DFT results

## silicon (Si), vacancy–F complex (V_Si–Fᵢ), charge 0, spin 1/2, about Cs symmetry, nucleus: Si with 4 Si at 2.34 to 2.37 Å, 6.06 Å from the atom with the most spin, mean of 2 alike
HSE06 results
N↑ − N↓ in the atom's Voronoi cell: 0.016 electrons
N_s↑ − N_s↓ in the atom's PAW sphere: 0.002 electrons
p-orbital spin population in the atom's PAW sphere: 0.007 electrons

## amorphous organosilicate dielectric (SiCOH) averaging 0.67 methyl groups per silicon atom (simulated as Si₂₇C₁₈O₄₅H₅₄), one Xe atom, guest in the most stable position of one cell, its centre 3.21 Å from the nearest atom of the empty glass, nearest guest–host pair Xe–H at 3.30 Å
r²SCAN+rVV10 results
remark: not checked against measurements; the glass is a bond-switching model
insertion energy (from the gas phase, negative when bound): -0.29 eV
zero-point vibrational energy (ZPVE) correction to the solution energy: 0.01 eV

## decomposition of surface-bound Ta(CH₃)₃ to surface-bound Ta(CH₃)₂ and CH₃ on aluminum-terminated Al₃Ta(110)
rev-vdW-DF2 results
remark: this method puts whole depositions too far uphill
reaction energy with each species adsorbed separately: 0.12 eV

## dissociative attachment process e + Ir(O)H₂ → O⁻ + IrH₂ in the gas phase
B2GP-PLYP-D3(BJ)//ωB97X-D3(BJ) results
remark: not checked against measurements
0 K thermochemical limit for the reaction: 3.32 eV

## EtOH adsorbed on hydroxylated bixbyite Y2O3(111), with 3.1 bridging OH per nm², coverage 0.52 per nm², reacted: split into C2H5O (on Y) and H (on O), 1 O-H bond opened
RPBE-D3//r²SCAN+rVV10 results
remark: not checked against measurements; other products may be lower
reactive adsorption energy from the gas (negative if exothermic): -1.28 eV

## amorphous Ga-Zn mixed oxide with a molar Ga-to-Zn ratio of 1:2, O atom (bonded to 4 Zn; 3.42 Å from the defect) at interstitial H (charge +1; as a hydroxyl; nearest metals Zn at 2.5 Å, Zn at 2.5 Å, Zn at 2.7 Å, Zn at 2.9 Å and Zn at 3.2 Å)
r²SCAN results
remark: not checked against measurements; a learned potential made the glass; includes a lasting rearrangement of the glass; without the cell's charged background, about 0.2 eV higher per unit of positive charge; with the core hole its sign may differ
O 1s BE shift (initial state only) vs. mean O BE of the defect-free film: -0.09 eV
O 1s binding energy shift without final-state effects, relative to the same atom in the absence of the defect: 0.11 eV

## amorphous In-Ga-Zn oxide (In:Ga:Zn = 1:1:2), 18 In atoms, defect-free, quenched sample 3
HSE06 on r²SCAN geometries results
remark: such values missed their lab check, which had only other elements; a learned potential made the glass
site-averaged absolute value of C_Q for ¹¹⁵In (all In sites): 216 MHz
mean absolute ¹¹⁵In C_Q of the 11 InO5 sites: 227 MHz
mean absolute ¹¹⁵In C_Q of the 6 InO6 sites: 203 MHz

## gas-phase dissociative electron attachment e⁻ + CH2=C=O → CH2C⁻ + O, parent molecule: ketene
B2GP-PLYP-D3(BJ)//ωB97X-D3(BJ) results
remark: not checked against measurements
0 K thermochemical limit for the reaction: 6.82 eV

## 4H-SiC(0001) surface whose top silicon atoms each carry one chemisorbed OH, surface O atom (bonded to H and Si, and to Al of the adsorbate; donating an H bond to O; 0.1 Å above the adsorbate-free surface's top heavy atom) beside intact adsorbed AlMe2Cl, coverage 1.02 × 10¹⁴ cm⁻²
HSE06 ΔSCF on r²SCAN+rVV10 geometries results
remark: its lab check passed, but had no case like this; an idealized termination
O 1s core ionization energy (relative to the vacuum level of the surface with no adsorbate, calibrated using one experimental peak): 537.48 eV

## interstitial O₂ in a-InGaZnO with In:Ga:Zn = 1:3:6, averaged over void-adjacent sites
DD-PBE0 results
remark: a learned potential made the glass; not checked against measurements, and a related check on crystals missed
effective correlation energy U_eff: 0.05 eV

## tetragonal YRh₂Si₂ (I4/mmm), Fuchs–Sondheimer p = 0, no grain-boundary scattering, averaged over orientations
r²SCAN + a Boltzmann size-effect model results
remark: not checked against measurements; its bulk resistivity comes from a calculation that missed its lab check
ρ(295 K) of a square wire, w = h = 5 nm: 56.8 μΩ·cm
ρ(295 K) of a square wire, w = h = 10 nm: 38.9 μΩ·cm
ρ(295 K) of a square wire, w = h = 20 nm: 29.7 μΩ·cm
ρ(295 K) of a square wire, w = h = 50 nm: 24.2 μΩ·cm

## *CH₂OH → *HCHO + *H over Co(0001)
harmonic transition-state theory on rev-vdW-DF2 results
remark: this method missed its lab check on barriers
base-10 logarithm of the forward reaction rate constant in s⁻¹ at 200 °C: 8.2
base-10 logarithm of the forward reaction rate constant in s⁻¹ at 300 °C: 9.0
base-10 logarithm of the forward reaction rate constant in s⁻¹ at 400 °C: 9.7
300 °C reverse rate constant per site at unit coverages, log10(k/s⁻¹): 4.0

## bare β-Si3N4(0001), O atom (bonded to H and C; donating an H bond to O) of intact adsorbed acetylacetone (enol), coverage 0.67 per nm²
r²SCAN ΔSCF on r²SCAN+rVV10 geometries results
remark: not checked against measurements; the surface is metastable, as it has a lower form; at best metastable, as a reacted form is lower; less sure, as electrons probably drifted into a level that the hole pulls down
core-level O 1s binding-energy shift (relative to O bonded to H and C in gaseous Hacac): 1.08 eV
final-state (screening) part of the O 1s shift (relative to O bonded to H and C in gaseous Hacac): -1.39 eV

## the second intermediate in the aqueous cleavage of the Si-Cl bond of SiCl2(OH)-Cl by acid hydrolysis with H3O⁺, 3 further explicit waters, etchant at 1 mol/L, associative path; at this point: adduct
ωB97M-V/SMD//B3LYP-D4 results
Si–Cl(leaving group) Wiberg bond index: 0.66
IAO net charge q(Si) of the central atom: 1.49 e
q_IAO(leaving Cl): -0.48 e

## asymmetric 41.0° grain boundary (1 -11 7)/(3 -3 1) (Σ57) in fcc Rh
PBEsol + Landauer transport results
remark: the same calculation in r2SCAN missed its lab check
specific resistance: 0.444 fΩ m²
mean reflection coefficient for electrons arriving from the (1 1̄1 7) grain: 51.2 %
mean reflection coefficient for electrons arriving from the (3 3̄ 1) grain: 49.8 %
Landauer–Büttiker conductance per unit area: 1.137 ×10¹⁵ S/m²

## alpha-quartz silica (P3₂21), Sn–vacancy complex (SnSi–VO), charge +2, atom: O with 3 Si at 1.77 to 1.84 Å, 1.8 Å from the defect
PBEsol ΔSCF on r²SCAN geometries results
remark: such values missed their lab check; an unsure alignment
O 1s core-level shift relative to the perfect crystal: 3.29 eV

## AuCu3-type YSn3 (Pm-3m), averaged over orientations, single crystal with fully diffuse surfaces
r²SCAN + a Boltzmann size-effect model results
remark: not checked against measurements; its bulk resistivity comes from a calculation that missed its lab check; the phonons aren't converged
ρ(295 K) of a square wire, w = h = 5 nm: 45.4 μΩ·cm
ρ(295 K) of a square wire, w = h = 10 nm: 36.3 μΩ·cm
ρ(295 K) of a square wire, w = h = 20 nm: 32.0 μΩ·cm
ρ(295 K) of a square wire, w = h = 50 nm: 29.6 μΩ·cm

## pair of neutral Ti and Au atoms in vacuum, for the lowest state found, signed by the polarity of the gold end
scalar-relativistic r²SCAN results
dipole moment function μ(R) at R = 1.3 Å: -4.72 D
dipole moment function μ(R) at R = 1.4 Å: -1.57 D
dipole moment function μ(R) at R = 1.5 Å: -1.96 D
dipole moment function μ(R) at R = 1.6 Å: 0.30 D
dipole moment function μ(R) at R = 1.8 Å: -0.83 D
dipole moment function μ(R) at R = 2 Å: -0.97 D

## hexagonal tantalum nitride (TaN) (P6̄m2), O interstitial (Oᵢ), O₂ partial pressure of 1 bar, provided no compound precipitates
r²SCAN results
remark: not checked against measurements
common logarithm of the equilibrium O-to-host atom ratio in solid solution at 100 °C: -7.6
common logarithm of the equilibrium O-to-host atom ratio in solid solution at 400 °C: -6.6
common logarithm of the equilibrium O-to-host atom ratio in solid solution at 800 °C: -6.1

## Y-doped brookite TiO₂ (2 Y on Ti sites and 1 oxygen vacancy per 8 f.u.), lowest-energy configuration found, relaxed to zero stress, space group P1̄
r²SCAN+rVV10 results
remark: not checked against measurements; the brookite cell is partly reconstructed; the brookite cell's phonons weren't tested
average length of the bonds to titanium: 1.915 angstrom
CN_eff(Ti): 5
average length of the bonds to yttrium: 2.291 angstrom
CN_eff(Y): 6.9

## clean (110) facet of W, reaction Ru(EtCp)2 → C14H17Ru* + H* (by C-H scission; Ru(EtCp)2 = bis(ethylcyclopentadienyl)ruthenium) at a full inhibitor layer of acetylacetone (enol) (bound by Hacac → C5H7O2* + ½ H2; 2.7 per nm²), A = 1.48 nm² per cell
optB88-vdW//r²SCAN+rVV10 results
remark: not checked against measurements
ΔE_rxn (separated reactants → adsorbed products): 0.79 eV

## amorphous In-Ga mixed oxide with a molar In-to-Ga ratio of 1:1, Ga atom (neighbours O at 1.86, 1.87 and 1.87 Å; nearest metal Ga at 2.80 Å; 1.91 Å from the defect) with the most spin in its sphere at an O vacancy (charge +1; the missing O was bonded to 1 In and 2 Ga; nearest metals Ga at 1.9 Å, Ga at 2.0 Å, In at 2.5 Å, In at 2.9 Å and Ga at 3.2 Å)
HSE06 on r²SCAN geometries results
remark: not checked against measurements; a learned potential made the glass; it may ionize in a larger cell; this method's Ga and In couplings were 30 to 70% too small in two measured radicals; the isotropic part lacks core polarization; this form is never the stable one in HSE06
⁶⁹Ga Fermi-contact hyperfine constant: 1367 MHz
⁶⁹Ga hyperfine tensor principal component with the smallest absolute value: 1305 MHz
principal ⁶⁹Ga hyperfine coupling constant of intermediate magnitude: 1312 MHz
largest-magnitude ⁶⁹Ga A-tensor principal component: 1484 MHz

## reaction Ti(CH3CH(CH3)O)4(NH2)* → Ti(CH3CH(CH3)O)4* + NH2* on N/Ti-terminated TiN(100)
harmonic transition-state theory on optB88-vdW//rev-vdW-DF2 results
remark: the same calculation in rev-vdW-DF2 missed its lab check on barriers
base-10 logarithm of the forward reaction rate constant in s⁻¹ at 200 °C: 2.5
base-10 logarithm of the forward reaction rate constant in s⁻¹ at 300 °C: 4.4
base-10 logarithm of the forward reaction rate constant in s⁻¹ at 400 °C: 5.7
300 °C reverse rate constant per site at unit coverages, log10(k/s⁻¹): 6.4

## gaseous RhOCl, name: chlorooxorhodium
ωB97X-D3(BJ) results
Rh–O separation: 1.649 angstrom
Rh–Cl separation: 2.216 angstrom
bond angle ∠(Cl–Rh–O): 132 deg

## gas-phase dissociative ionization e⁻ + ZnMe(nPr) → Zn(nPr)⁺ + CH3 + 2 e⁻
ωB97M-V//ωB97X-D3(BJ) results
remark: not checked against measurements
0 K thermochemical limit for the reaction: 9.96 eV

## Hf₀.₅Zr₀.₅O₂ with the monoclinic P21/c structure, Ga acceptors on 12.5% of the cation sublattice, O-site vacancies (3.12%) providing charge compensation, ε_xx = ε_yy = -2% referred to the polar phase's (001) plane, this phase's own lowest-energy orientation, one SQS realization, Hf₁₄Zr₁₄Ga₄O₆₂
r²SCAN+rVV10 results
remark: not checked against measurements
mean static relative permittivity at constant strain: 17.3
static permittivity normal to the film at fixed strain, with its long axis along the film's normal and its twofold axis in the film's plane: 15.5
ε_∞ (mean): 4.63
smallest principal static relative permittivity, strain-clamped: 15.2
intermediate principal clamped static permittivity ε^S: 18.0
largest principal static dielectric constant at fixed strain: 18.9

## zinc-blende Si₀.₅Ge₀.₅, substitutional B impurity at the Ge site (BGe), ordered alloy, lowest-energy configuration for each charge state
HSE06 results
remark: not checked against measurements
ΔE^f (q = -1, E_F = E_v, hydrostatic, ΔV/V_0 = -1.5%): -183 meV
ΔE^f (q = -1, E_F = E_v, hydrostatic, ΔV/V_0 = +1.5%): 174 meV
formation enthalpy change of the defect in charge state -1 with -2% equibiaxial strain in the (001) plane, Fermi energy at the valence-band edge: -416 meV
formation enthalpy change of the defect in charge state -1 with +2% equibiaxial strain in the (001) plane, Fermi energy at the valence-band edge: 124 meV
formation energy change ΔE_form at the VBM for defect charge -1 (uniaxial stress ∥ [110], -1% strain): -146 meV
formation energy change ΔE_form at the VBM for defect charge -1 (uniaxial stress ∥ [110], +1% strain): 32 meV

## p(2×1)-O/Mo(110) (0.5 ML, threefold hollow), surface Mo atom (bonded to O and 10 Mo, and to S of the adsorbate; 1.1 Å below the adsorbate-free surface's top heavy atom) beside reacted HexSH (split into C6H13S (on Mo) and H (on Mo)), coverage 0.89 × 10¹⁴ cm⁻²
r²SCAN on r²SCAN+rVV10 geometries results
remark: other products may be lower
atoms-in-molecules (AIM) charge on Mo in the ground state: 0.54 e
q_Bader(Mo) with the core hole (hole charge included): 0.09 e

## hexagonal TiOsP (P6̄2m), r²SCAN geometry
r²SCAN + SOC + Boltzmann transport with a constant mean free path results
remark: the same calculation in r2SCAN missed its lab check; so anisotropic that a polycrystal's value can lie far from the mean
effective carrier density derived from the magnitude of the averaged Hall coefficient at 295 K: 2.49 ×10²² cm⁻³
Hall mobility per nm of mean free path at 295 K: 1.43 cm2/V·s

## amorphous Al₂O₃ with 7.2×10¹⁴ OH/cm², reaction [C6H5N]H* + AlMe3 → [C6H5N]AlMe2* + CH4 (AlMe3 = trimethylaluminium) at a full inhibitor layer of aniline (bound by aniline + OH* → C6H6N* + H2O; 4.5 per nm²), A = 1.11 nm² per cell
HSE06-D3(BJ)//r²SCAN+rVV10 results
remark: not checked against measurements; one patch of a glass that a learned potential made; the slab has a lower form
ΔE_TS (vs. separated reactants): 1.59 eV
activation barrier from the adsorbed state: 2.10 eV
ΔE_rxn (separated reactants → adsorbed products): 0.51 eV
overall energy change of reaction from isolated reactants to isolated products: 0.04 eV

## gas-phase reaction e + PtCl → Pt⁺ + Cl + 2e
r²SCAN-D4//ωB97X-D3(BJ) results
remark: not checked against measurements
0 K thermochemical limit for the reaction: 12.58 eV

## 1L MoS₂ covered by amorphous Al₂O₃, added F atom (bonded to 1 Al at 1.66 Å; 0.8 Å into the amorphous Al2O3 from the interface) at an O dangling bond (backed by one Al) with F in place of the O (charge 0; 0.8 Å into the amorphous Al2O3 from the interface) in a stack
HSE06 ΔSCF on HSE06+D3(BJ) geometries results
remark: atoms' shifts narrowly missed their lab check; one small model of the interface
core-level F 1s binding energy (from the valence band maximum of monolayer MoS2, calibrated to one measured line): 683.44 eV